Calculated properties

a (010)-oriented monoclinic La$_{2}$PtSn$_{2}$ surface (space group C2/m) (thickness t = 4.6 Å) was studied in DFT-PBEsol, where its DOS within ~0.2 eV of E$_{F}$ equals 0.706 states/eV per atom.